Calculated properties

| Formula | Space group | Method | D(E<sub>F</sub>) [per eV per atom] |
|---|---|---|---|
| VCr<sub>5</sub>Rh<sub>6</sub> | Immm | r²SCAN | 0.91 |
| CaSc<sub>3</sub>Rh<sub>4</sub> | R-3m | r²SCAN | 0.32 |
| TiIr2Cu | P4/mmm | r²SCAN | 0.76 |
| Ti4IrBi2 | I4/mcm | r²SCAN | 0.37 |
| VFe2Co | F-43m | r²SCAN | 0.55 |
| In<sub>2</sub>Ga<sub>9</sub>Al | P4/mmm | r²SCAN | 0.41 |
| Nd5Sb3 | P63/mcm | r2SCAN+rVV10 | 0.84 |
| LaYRu<sub>2</sub>Si<sub>2</sub> | P4mm | r²SCAN | 0.74 |
| TiZn | P4/mmm | r²SCAN | 0.50 |
| Eu<sub>2</sub>AgTe<sub>4</sub> | P-4m2 | r2SCAN+rVV10 | 0.79 |
| Mg<sub>12</sub>Ag<sub>6</sub>Al | R-3 | r²SCAN | 0.31 |
| ZrCuSi<sub>2</sub> | P4/nmm | r²SCAN | 0.36 |